{"formula": "wurtzite BeTe", "sg": "P63mc", "case": "carriers: holes", "xc": "PBEsol, with HSE06's band energies", "hole mobility along the highest-mobility axis (full matrix elements) [cm²/(V s)]": 1000, "hole mobility perpendicular to the c axis in a tetragonal, trigonal or hexagonal crystal [cm²/(V s)]": 1000, "hole mobility μh along the tetragonal, trigonal or hexagonal c axis [cm²/(V s)]": 390, "product of the hole mobility and the 3/2 power of the relative DOS effective mass [cm²/(V s)]": 180, "τm (holes) [fs]": 180, "magnitude of the Seebeck coefficient at a hole concentration of 10¹⁸ cm⁻³ in that model [μV K⁻¹]": 320}